DFT results

* intergranular diffusion of titanium along the Σ5(310)[001] symmetrical tilt boundary of bcc tungsten: RPBE (remark: the same calculation in r2SCAN missed its lab check) Ti_W–V_W pair migration barrier along [001] 2.17 eV, Ti_W–V_W pair migration barrier along [13̄0] 2.23 eV, activation energy for migration of the Ti interstitial or interstitialcy along [001] 0.78 eV, activation energy for migration of the Ti interstitial or interstitialcy along [13̄0] 0.78 eV